Calculations on Hg3Cd5S8 [P3m1] (-0.8% biaxial strain in the (11-20) plane) with HSE06 hybrid DFT yield a calculated bandgap of 1.24 eV.

With HSE06 hybrid DFT, we obtain for La3AsS3 [P2_1/m] (+1.6% uniaxial strain along [001], other dimensions held) a calculated bandgap of 0.85 eV.

Calculations on TlBa2PCl2 [P-6m2] (-2.25% uniaxial strain along [1-100], other dimensions held) with PBE0@PBE yield a calculated bandgap of 2.03 eV.

With MS2, we obtain for LaZn2Si2 [P4/mmm] a calculated bandgap of 0.00 eV.